Simulation summary

Q: What does r2SCAN+rVV10 give for SnMoSe4 in Cm?
A: The volume is 23 Å3/atom.

Task: estimate the N12 result for Zr3AlC in Pm-3m.
Answer: volume 18 Å3/atom

Q: What does DFT (PBEsol) give for Zn5HgSe6 in P1?
A: The volume is 21 Å3/atom.

Task: estimate the PET-MAD-S 1.6 (machine-learned potential) result for Ti7Bi in I4/mmm.
Answer: volume 18 Å3/atom